Calculated properties

When NaMoSbO5 in P21/c is calculated with r2SCAN meta-GGA, the principal component of the electric field gradient at the sodium site is 0.46 ×10²¹ V/m², the EFG asymmetry parameter η at the Na site is 0.79, the size of the Na NMR quadrupolar coupling CQ is 1.16 MHz, the highest NQR transition frequency for Na is 0.637 MHz, the principal component of the electric field gradient at the molybdenum site is 3.28 ×10²¹ V/m² and the EFG asymmetry parameter η at the Mo site is 0.68.